Simulation summary

Y2CuAl3 intermetallic [#194], (10-10) slab, 9.5 Å film | r2SCAN+D3(BJ)-ATM | workfunction: 3.16 eV
AuNiBi2 [P-3m1], (10-10) surface, 3.8 Å film | vdW-DF3-opt1 (remark: doubtful) | workfunction: 4.36 eV